Calculated properties

| crystal | system | method | remark | result |
|---|---|---|---|---|
| amorphous phase of InGaZnO4 (270 K/ps quench) | O atom (bonded to 2 In and 1 Ga at 1.81 to 2.26 Å), defect-free quenched configuration #1 | HSE06 on r2SCAN geometries | such values missed their lab check; a learned potential made the glass | ¹⁷O QCC (C_Q) 5.46 MHz |
| amorphous SiO2 surface model (OH coverage = 4.1 nm⁻²) | gain peak (mostly the O-H stretch of hydrogen-bonded OH bonded to Hf and Si) in the infrared difference spectrum (after less before, reacting groups only, field normal to the surface, 20 cm-1 line width) of the step O-H* + HfCl4 → O-HfCl3* + HCl, 1.5 nm² surface cell | r2SCAN+rVV10 | such values missed their lab check in r2SCAN+rVV10; one small patch, and a learned potential made the glass; the product may have lower forms | band position (harmonic approximation) 3463 1/cm |